Simulation summary

ordered Ti2Sn0.5Si0.5C [P-6m2] by PET-OMat-S (machine-learned potential) => lowest optical phonon at the zone centre (negative if imaginary) 93.45 cm⁻¹
ordered K2Na0.5Li0.5BP2 [Cm], at 3 GPa by HLE17 (remark: doubtful) => mean electron effective mass 1.28 m_e
NiIr2Cu5 [Pmmm] by DFT (PBEsol) => density of states within about 0.2 eV of the Fermi level 0.982 states/eV per atom
L12 Ag3In, +1.2% uniaxial strain along [110] by vdW-DF2 => density of states within about 0.2 eV of the Fermi level 0.349 states/eV per atom, mean Fermi velocity 10.90 10⁵ m/s, energy relative to the unstrained cell -0.170 meV/atom, uniaxial stress, positive in tension 0.115 GPa
LaFeSi3 [I4mm], -4.5% uniaxial strain along [110] by HSE06 hybrid DFT => density of states within about 0.2 eV of the Fermi level 0.316 states/eV per atom
Ni4Co2AuIn3 [Pm], -0.75% biaxial strain in the (001) plane by DFT (PBEsol) => longest distance from Co to its first shell of neighbours 3.152 Å, strain normal to the (001) plane 1.064 %
Ta7Ni6 [R-3m] by r2SCAN meta-GGA => lattice constant a 4.897 Å, lattice constant c 26.76 Å, density 14.51 g/cm³, mean distance to the nearest neighbour 2.555 Å
NaTlMnH6 [F-43m] by WC (remark: not the ground state) => net magnetic moment 0.3 μB/atom
ordered In0.5Al0.5P0.5As0.5 [Pmm2], at 3 GPa by DFT (PBEsol) (remark: doubtful) => mean electronic relative permittivity 10.29, long-wavelength refractive index (mean over directions) 3.208
SrCaZnP2 [Cmc21] by HSE06 hybrid DFT => volume 23 Å³/atom
V4Mo3 [R-3m] by r2SCAN meta-GGA => lattice constant a 4.295 Å, lattice constant c 18.68 Å, density 8.205 g/cm³, mean distance to the nearest neighbour 2.624 Å
SrCoIn [Pnma] by HSE06 hybrid DFT => calculated band gap 0.0 eV
Pb2SnHf3O9 [P4/mmm] by DFT (PBEsol) (remark: doubtful) => mean electron effective mass 0.26 m_e
NbMnGa [P63/mmc] by DFT (PBEsol) => density of states within about 0.2 eV of the Fermi level 0.749 states/eV per atom, largest spin moment on one atom 2.442 μB, magnetocrystalline anisotropy (positive for an easy axis) 0.019 meV/atom, magnetocrystalline anisotropy per volume (positive for an easy axis) 0.211 MJ/m³, orbital moment of the most magnetic element 0.040 μB, shear modulus (Hill average) 69.54 GPa
Y8Te3 [R-3m], at 8 GPa by DFT (PBEsol) => volume 27 Å³/atom
Cr2Pd3Pt5 [Pm], spins alternating (001) planes by vdW-DF2 => net magnetic moment 0.0 μB/atom
HgZn3Se3Te [R3m] by PET-OMAD-S (machine-learned potential) => bulk modulus 55 GPa
YMgAsO [P4/nmm] by DFT (PBEsol) => lowest optical phonon at the zone centre (negative if imaginary) 51.08 cm⁻¹
Li2OsRuF12 [C2] by r2SCAN meta-GGA (remark: doubtful: it includes the strain energy of another functional's geometry) => formation energy -2.1 eV/atom
HfTi2Fe3Ir3Ga3 [Imm2] by r2SCAN meta-GGA => formation energy -0.6 eV/atom
In5GaP6 [P3m1], -2% biaxial strain in the (0001) plane by GFN1-xTB (tight binding) => volume 25 Å³/atom
FePbGe [Ima2] by r2SCAN meta-GGA => density of states within about 0.2 eV of the Fermi level 0.475 states/eV per atom, spin polarisation near the Fermi level -5.81 %, largest spin moment on one atom 2.422 μB
Cu3Au-type Pt3Sn, +5.4% shear strain between [110] and [001] by DFT-LDA => calculated band gap 0.0 eV
scotlandite (lead(II) sulfite) by TPSS => hole mass (harmonic mean over directions) 2.256 m_e